CoPdSb₂ (P-3m1)
functional: r²SCAN
highest magnetic moment on any atom: 0.58 μ_B
saturation magnetization: 0.00 T
spin polarization ratio at the Fermi energy (absolute value): 0.00 %
magnetic energy difference ΔE = E_other − EFM (lowest-energy other order): -9 meV per magnetic atom

AuIn₃O₆ (P-1)
functional: HSE
cell volume per atom: 12.3 Å^3/atom

WCo23Rh24As24 (Pm)
functional: r²SCAN
remark: the magnetic order is undecided
magnetic moment per atom: 0.20 μB/atom

Mo₁₆Ni₃₁Ru (Fmm2)
functional: r²SCAN
bulk modulus B0: 258 GPa

Er₃CuAu₂Al₃ (P-62m)
functional: r2SCAN, from the Fermi surface
average unscreened plasma frequency: 3.99 eV

SrCuN (Pnma), neutral nitrogen-site vacancy, in the nitrogen-rich limit
functional: r²SCAN
defect formation energy: 2.11 eV

Sr₈CeZr₇O₂₄ (P-1), (201) slab
functional: r²SCAN
surface energy: 1.23 J/m²

TaBO4 (I41/amd)
functional: r²SCAN
elongation ratio of the Wulff shape: 1
flatness of the equilibrium crystal shape: 1.58
Wulff-averaged surface energy: 1.05 J/m²
E_form (5 nm NP): -2.848 eV per atom
equilibrium morphology sphericity: 0.84

Y₂Rh₂In (P4/mbm), (100) slab
functional: r²SCAN
work function: 3.71 eV

BaLaGa₃O₇ (Cmm2), chlorine interstitial
functional: r2SCAN, against HSE06's band edges
donor energy level below the bottom of the conduction band: 3.88 eV
depth of the deepest CTL from the closest band edge: 1.27 eV
EA − EV: 1.27 eV

Pr2BeSb4 (P-4m2)
functional: r2SCAN+rVV10
mass per unit volume: 6.98 g/cm³
E_compound − E_competing phases: -6 meV atom⁻¹
DOS at EF: 0.32 per eV per atom

calcium metatantalate (P-31m)
functional: HSE
theoretical band gap Eg: 5.85 eV
measured: CaTa2O6 (phase not stated): band gap 4.0 eV

Mn₂Ni₅Si (P4/mmm)
functional: r²SCAN
highest magnetic moment on any atom: 3.61 μ_B
saturation magnetization: 0.05 T
spin polarization ratio at the Fermi energy (absolute value): 10 %
magnetic energy difference ΔE = E_other − EFM (lowest-energy other order): -166 meV per magnetic atom

Cu₂SnSeS₂ (Cmc2₁)
functional: r²SCAN
minimum site-exchange energy of two unlike atoms: 1.25 eV

TcIr₈ (I4/mmm)
functional: r2SCAN+rVV10
bulk modulus B0: 387 GPa

LiRh₂Bi (Fm-3m)
functional: r²SCAN
shear modulus: 24 GPa
Young's modulus E: 69 GPa

LuPtP (P-6m2)
functional: r²SCAN
E_f: -1.42 eV per atom

Sr₂HgZn₂(PO₄)₂(TeO₃)₂ (P2₁/c)
functional: r2SCAN+rVV10
mass per unit volume: 5.28 g/cm³
E_compound − E_competing phases: 12 meV atom⁻¹
E_coh per atom: 4.73 eV per atom

Sc₃Ga₄ (Cmcm), NSP calculation
functional: r²SCAN
cell volume per atom: 19.0 Å^3/atom

Fe5Co4Ge (C2/m)
functional: r²SCAN
minimum site-exchange energy of two unlike atoms: 0.00 eV

Li8In3 (R-3m)
functional: r²SCAN
E_f: -0.30 eV per atom

ZnMnTeO₆ (P-31c)
functional: HSE
theoretical smallest direct band-gap energy Eg,dir: 3.88 eV

MgCd2ZnSe4 (I-4), In on Mg's site
functional: the study of a defect (r2SCAN+rVV10, against HSE06's band edges)
defect formation enthalpy at mid-gap EF under the growth conditions most favourable to the defect: -0.35 eV
E_form (lowest-energy defect site, midgap EF, growth conditions favouring the defect): -0.35 eV

ScGa₁₁Si₃₆C₃₆N₁₂ (Cm)
functional: r²SCAN
E_f: -0.41 eV per atom

MnFe₁₄Al (Cmmm)
functional: r²SCAN
magnetic moment per atom: 2.46 μB/atom

RbNi₂F₆ (Fd-3m)
functional: r²SCAN
magnetic moment per atom: 0.33 μB/atom

Sr₅Cr₃O₁₂F (P6₃)
functional: r2SCAN+U
remark: the magnetic order is undecided
highest magnetic moment on any atom: 0.77 μ_B
saturation magnetization: 0.11 T
magnetic energy difference ΔE = E_other − EFM (lowest-energy other order): 1 meV per magnetic atom

MnIr₂ (Cm), (20-1) slab
functional: BEEF-vdW, on RPBE's structures
ΔE_ads of O* (DFT, BEEF-vdW): -1.08 eV

Ca₂AlO₃Cl (P4/nmm)
functional: r²SCAN
bulk modulus B0: 56 GPa

Tb₄PdZn₃ (P4/mmm)
functional: r²SCAN
E_f: -0.53 eV per atom

zinc-blende BeS (F-43m)
functional: r2SCAN, for its lowest face
γs: 0.70 J/m²
surface ionization energy: 6.76 eV

Cu2BeGeTe4 (I-42m)
functional: HSE
theoretical band gap Eg: 0.14 eV